Simulation summary

At the CCSD(T)//ωB97X-D3(BJ) level, gaseous Ta(O)H (name: hydridooxotantalum) (remark: not checked against measurements; spin-contaminated) shows an anion vertical detachment energy of 1.50 eV.
According to B2GP-PLYP-D3(BJ)//ωB97X-D3(BJ), gaseous TiF(NH3) (name: amminefluorotitanium) (remark: not checked against measurements; spin-contaminated) has an anion vertical detachment energy of 0.49 eV.
According to CCSD(T)//ωB97X-D3(BJ), gaseous MnO3 (name: manganese trioxide) (remark: not checked against measurements) has an anion vertical detachment energy of 3.86 eV.
At the B2GP-PLYP-D3(BJ)//ωB97X-D3(BJ) level, gaseous CF2ClBr (name: bromochlorodifluoromethane) (remark: not checked against measurements; spin-contaminated) shows an anion vertical detachment energy of 3.19 eV.